DFT results

When AgAlTe2 (Pna21) is calculated with r2SCAN, the net magnetic moment μ is 0.0 μ_B/atom.
When ThRu2Si2 (I4/mmm) is calculated with r2SCAN, the net magnetic moment μ is 0.0 μ_B/atom.